DFT results

Q: What does r2SCANh give for cubic ordered InAs0.875P0.125 (F-43m, cubic)?
A: The formation energy is -0.41 eV/atom.

Task: estimate the r2SCAN meta-GGA result for orthorhombic BaAg2SnTe4 (I222, orthorhombic).
Answer: formation energy -0.66 eV/atom

Q: What does r2SCAN meta-GGA give for Ce2Co12Ge7 (P-6)?
A: The formation energy is -0.20 eV/atom.

Q: What does r2SCAN meta-GGA give for tetragonal Cs3MgF5 (P4/mmm, tetragonal)?
A: The formation energy is -3.23 eV/atom.

Q: What does vdW-DF-cx give for Ca18Ga17SbSe18S27 (P3m1)?
A: The formation energy is -1.31 eV/atom.

Task: estimate the r2SCAN+rVV10 result for triclinic MoSbOF9 (P-1, triclinic) (without spin polarization).
Answer: formation energy -2.54 eV/atom

Task: estimate the HSE06+D3 result for Tm2S3 (Pnma).
Answer: formation energy -2.44 eV/atom

Q: What does r2SCAN meta-GGA give for triclinic Na3LiWO5 (P-1, triclinic)?
A: The formation energy is -2.23 eV/atom.